Q: What does PBEsol with a finer k-mesh on r2SCAN+rVV10 geometries give for a shorted capacitor of wurtzite AlN (0001) on Pt(111) and under Ti-ended TiN(111) (8 cation planes thick, fcc Pt and rock-salt TiN strained to fit the film, abrupt single-domain model, polarized away from the top interface) (remark: the same calculation in HSE06 missed its lab check)?
A: The electron barrier Φe at the interface with negative bound polarization charge is 1.84 eV, the electron barrier height for polarization directed toward the interface is 3.01 eV, the φBp at the interface where P points from the electrode into the film is 2.42 eV and the hole Schottky barrier height with polarization pointing toward the interface is 1.25 eV.

Task: estimate the r2SCAN meta-GGA result for an O atom (bonded to 1 Ga and 3 Zn; 3.11 Å from the defect) at interstitial H (charge +1; as a hydroxyl; nearest metals Ga at 2.4 Å, In at 2.6 Å, Zn at 2.9 Å, In at 3.1 Å and In at 3.2 Å) in amorphous In-Ga-Zn-O (In:Ga:Zn = 5:1:6) (remark: not checked against measurements; a learned potential made the glass; without the cell's charged background, about 0.2 eV higher per unit of positive charge; with the core hole its sign may differ).
Answer: O 1s binding energy shift in the initial-state approximation, relative to the O mean in the pristine film 0.41 eV and change in the atom's initial-state O 1s binding energy on introducing the defect -0.34 eV

Q: What does r2SCAN meta-GGA give for an O atom (bonded to 3 In; to 3 In and 1 Zn without the defect; 3.47 Å from the defect) at an O vacancy holding two H (charge +2; as one H on metal and a hydroxyl; the missing O was bonded to 2 Ga and 1 Zn; nearest metals Ga at 1.7 Å, Zn at 2.1 Å, Ga at 2.9 Å, Ga at 3.1 Å and Zn at 3.3 Å) in amorphous In-Ga-Zn-O (In:Ga:Zn = 1:2:1) (remark: not checked against measurements; a learned potential made the glass; includes a lasting rearrangement of the glass; without the cell's charged background, about 0.2 eV higher per unit of positive charge; with the core hole its sign may differ)?
A: The O 1s binding energy shift in the initial-state approximation, relative to the O mean in the pristine film is -0.32 eV and the change in the atom's initial-state O 1s binding energy on introducing the defect is -0.61 eV.

Task: estimate the HSE06 hybrid DFT result for an O vacancy near the interface of orthorhombic HfO2(100) on amorphous Al2O3 (4.6 Å into the orthorhombic HfO2 from interface 2, at a site bonded to 3 Hf) (remark: one site in one model; a metastable level; this method missed its lab check; includes rebonding).
Answer: ε_vert(-1 → -2) − E_VBM(orthorhombic HfO2) 6.15 eV, lattice relaxation energy following the vertical -1 → -2 transition 1.01 eV, ε_vert(-2 → -1) − E_VBM(orthorhombic HfO2) 4.17 eV, lattice relaxation energy following the vertical -2 → -1 transition 0.97 eV and ΔQ (-1/-2) 7.6 amu^½ Å

Q: What does r2SCAN meta-GGA give for an O atom (bonded to 1 Ga and 3 Zn; 3.34 Å from the defect) at interstitial H (charge -1; as a hydroxyl; nearest metals Zn at 2.5 Å, Zn at 2.5 Å, Zn at 2.8 Å, Zn at 2.9 Å and Ga at 3.0 Å) in amorphous GaZnO_x (Ga/Zn = 1/5) (remark: such values missed their lab check; a learned potential made the glass; metals trap two of the electrons, and in HSE06 such forms are almost never as stable as charge +1; includes a lasting rearrangement of the glass)?
A: The NQCC C_Q for ¹⁷O is 3.48 MHz and the asymmetry parameter η of the electric field gradient tensor is 0.74.

Q: What does r2SCAN meta-GGA give for a Zn atom (bonded to 5 O; 3.80 Å from the defect) at an O vacancy holding one H (charge -1; as H on metal; the missing O was bonded to 1 In, 1 Ga and 1 Zn; nearest metals Zn at 1.7 Å, Ga at 1.7 Å, In at 2.3 Å, In at 2.8 Å and Zn at 3.2 Å) in amorphous In-Ga-Zn-O (In:Ga:Zn = 2:1:3) (remark: not checked against measurements; a learned potential made the glass; it may ionize in a larger cell; metals trap two of the electrons, and in HSE06 such forms are almost never as stable as charge +1; without the cell's charged background, about 0.2 eV higher per unit of positive charge; with the core hole its sign may differ)?
A: The Zn 1s binding energy shift in the initial-state approximation, relative to the Zn mean in the pristine film is -0.65 eV and the change in the atom's initial-state Zn 1s binding energy on introducing the defect is -0.07 eV.

Task: estimate the LC-ωPBE-D3(BJ)/SMD//B3LYP-D4 with no outer waters and a literature proton hydration energy result for the aqueous [Cu(C5H7O2)2(H2O)2]/[Cu(C5H7O2)2]⁻ couple with release of 2 H2O (ligand, in any protonation state: acetylacetonate) (remark: the same calculation in ωB97M-V/SMD missed its lab check; the method's mean absolute error on like measurements is 0.44 V).
Answer: standard redox potential (vs. SHE) -0.19 V

Task: estimate the DFT-LDA result for polar orthorhombic (Pca21) ZrO2 with Sc on 6.25% of the cation sites and W on 3.12% of the cation sites (cell and ions relaxed to zero stress, single Zr29Sc2WO64 SQS cell).
Answer: tr(ε^S)/3 (static, relative) 25.0, clamped static relative permittivity along a (long axis) 21.5, ε22^S (static) 27.3 and κ along the polar axis c (static, fixed strain) 26.3

Task: estimate the r2SCAN+rVV10 result for the reaction Cl* + H* → HCl(g) (recombinative desorption) at two bonded surface atoms (Ga-Cl and P-H) on otherwise clean GaP(110) surface (1.25 nm² surface cell).
Answer: ZPE correction to the forward activation energy -0.11 eV and ZPE change from reactants to separated products -0.07 eV

Q: What does ωB97M-V/SMD//B3LYP-D4 give for the fourth transition state in the aqueous cleavage of the Si-O bond of Si(OH)F2-OSiH3 (a cluster model of SiO2) by acid hydrolysis with H3O⁺ (2 further explicit waters, etchant at 1 mol/L, associative path; at this point: Si-O breaks)?
A: The WBI of the Si–O bond to the leaving group is 0.21, the intrinsic atomic orbital (IAO) charge on the Si center is 2.03 e and the q_IAO(leaving O) is -0.86 e.

Task: estimate the transition-state theory on r2SCAN+rVV10 result for a single Cl adatom on Ir(100) (remark: this method missed its lab check on barriers).
Answer: hop frequency per pathway in the easiest direction at 25 °C 6.2e+09 s⁻¹, hop frequency per pathway in the easiest direction at 100 °C 2.5e+10 s⁻¹, hop frequency per pathway in the easiest direction at 250 °C 1.3e+11 s⁻¹ and hop frequency per pathway in the easiest direction at 400 °C 3.1e+11 s⁻¹

Task: estimate the r2SCAN meta-GGA result for O_i-Pt_Si in Si (elemental silicon) (global-minimum configuration found for each charge state) (remark: one charge would lose its carrier to a band).
Answer: (+/0) defect level above the top of the valence band 0.00 eV, pressure coefficient of the energy separation from the VBM up to the (+1/0) level -7 meV/GPa and pressure derivative of the (+1/0) level depth below the conduction-band minimum -11 meV/GPa

Q: What does HSE06 hybrid DFT give for Nb_Hf-Ba_Hf in baddeleyite-type hafnium dioxide (charge -2, spin 1/2, about C1 symmetry, nucleus: O with 3 Hf at 2.02 to 2.38 Å, 1 O at 2.32 Å and 1 Nb at 2.38 Å, 2.38 Å from the atom with the most spin)?
A: The smallest-magnitude principal value of the ¹⁷O hyperfine tensor is 0.79 MHz, the ¹⁷O A-tensor eigenvalue of intermediate magnitude is 2.59 MHz, the ¹⁷O HFC principal value Aii (greatest in magnitude) is -5.46 MHz and the core-polarisation term of the isotropic ¹⁷O HFCC is 0.52 MHz.

Q: What does r2SCAN+rVV10 give for N-covered Rh(111) at a coverage of 8.0 N atoms/nm², starting from the clean surface (surface unit cell of 0.75 nm²) (remark: r2SCAN+rVV10's magnetism here may be an artefact; this method missed its lab check on level shifts)?
A: The work function is 6.09 eV and the shift in work function (ΔΦ) caused by the surface modification is 0.85 eV.

Q: What does r2SCAN meta-GGA give for Zr_Al-Zr_Al in α-aluminium oxide [R-3c, rhombohedral] (global-minimum configuration found for each charge state) (remark: the supercell may bias an open shell's anisotropy; not checked against measurements)?
A: The strain derivative of the defect formation energy, dE_f/dε, for biaxial tension in the (001) plane, q = +1, EF at the VBM is -593 meV/% and the dE^f/dε under [100] uniaxial tension, charge state +1, EF = EV is -209 meV/%.

Q: What does r2SCAN meta-GGA give for substitutional Al on the Cd site at the Cd-core 30° Shockley partial in CdTe (cadmium(II) telluride) [F-43m, cubic] (Burgers vector 1/6⟨112⟩, line along ⟨110⟩, glide plane (111), core structure: glide set, unreconstructed, one defect per 18.5 Å of line)?
A: The shortest interatomic distance to Al at the core in charge state +1 is 2.64 Å, the Löwdin charge on Al at the dislocation core in charge state +1 is 0.25 e, the distance of the lowest-energy site from the dislocation core centre, charge state +1 is 6.4 Å and the excess Voronoi volume of its most stable site in the clean dislocation core, for charge state +1 is -1.2 %.

Q: What does DFT-LDA give for a rutile TiO2 supercell (16 formula units) with 1 Nd and 1 Ta substituting for Ti atoms (space group Cm, lowest-energy configuration sampled, fully relaxed at zero pressure, a ≤ b in the parent rutile frame) (remark: not checked against measurements; the rutile cell is partly reconstructed; the rutile cell can't hold a distortion that may lower it; undoped rutile TiO2 comes out much too soft; includes local shifts around the defects)?
A: The mean polar off-centring of titanium along the a axis is 0.007 Å, the average polar shift of Ti in the b direction is 0.007 Å and the mean Ti polar displacement ⟨uc⟩ is 0.037 Å.

Task: estimate the r2SCAN meta-GGA result for P at the interface of a Σ7 (0001) twist bicrystal of hcp Ru (substitutional solute on the Ru site, 2.26 atoms nm⁻²).
Answer: smallest distance between an phosphorus atom and any ruthenium atom 2.29 Å, Bader charge of the P solute -0.27 e and GB expansion along the plane normal, referenced to the clean GB -0.03 Å

Task: estimate the HSE06 on r2SCAN+rVV10 geometries result for wurtzite ZnO with Al on 8.33% of the cation sites and compensating vacancies on 4.17% of the cation sites (stress-free, one quasi-random Zn42Al4O48 cell, uniform polarization reversal through the layered hexagonal structure) (remark: not checked against measurements).
Answer: energy barrier for polarization reversal 103.7 meV per formula unit

Q: What does transition-state theory on r2SCAN+rVV10 give for the reaction Zr-O + NH3 → Zr-NH2 + H-O of one molecule with one Zr-O bond in amorphous ZrSiO4 (at one 2.19 Å bond picked as typical, with the attacked Zr bonded to 7 O, and the leaving O to 1 Si and 2 Zr at angles of 102° and 105° to the bond) (remark: not checked against measurements; a learned potential made the glass; other bonds change too; the search is unsure in glasses with a metal; includes the molecule's move from another atom, where it may react more easily; leaves out any barrier to the bond's final parting; no tunnelling or back reaction)?
A: The log10 of the rate constant in s⁻¹ from the pre-reaction complex at 400 °C is 2.1 and the log10 of the rate constant in s⁻¹ from the pre-reaction complex at 900 °C is 6.8.

Q: What does rev-vdW-DF2 give for Al(C2H5)2 adsorbed on the Al/Cu-terminated (001) surface of η2-CuAl, indexed with b < c < a (remark: this method missed its lab check)?
A: The formation energy relative to Al(s), CH4(g) and H2(g) is 1.87 eV.

Task: estimate the HSE06 hybrid DFT result for an oxygen vacancy close to the interface between SiO2 and the polar faces of 4H-SiC (model 3) (0.8 Å into a-SiO2 from interface 1, SiO2/4H-SiC(0001) (Si face), 2 Si neighbors) (remark: one site in one model; the carrier is trapped on other atoms nearby).
Answer: integrated spin density in charge state -1 1 Bohr magnetons, minimum silicon–silicon separation across the vacancy in the -1 charge state 2.36 Å and maximum Hirshfeld spin moment on a single atom (Si), charge state -1 0.34 Bohr magnetons

Task: estimate the HSE06 hybrid DFT result for the point defect Hg_Mg in MgO (magnesia) (charge +1, spin 1/2, about D4h symmetry, nucleus: O with 5 Mg at 2.09 to 2.17 Å and 1 Hg at 2.17 Å, 2.17 Å from the atom with the most spin, mean of 4 alike).
Answer: PAW-sphere p spin population of the atom 0.164 electrons

Q: What does ωB97M-V//ωB97X-D3(BJ) give for the gas-phase ligand exchange MoO2I2 + CH3CH(CH3)OH → MoO2(CH3CH(CH3)O)I + HI?
A: The Eckart tunneling coefficient of the highest-lying transition state at 100 °C is 1.5, the Eckart tunneling coefficient of the highest-lying transition state at 200 °C is 1.3, the Eckart tunneling coefficient of the highest-lying transition state at 300 °C is 1.2 and the Eckart tunneling coefficient of the highest-lying transition state at 400 °C is 1.1.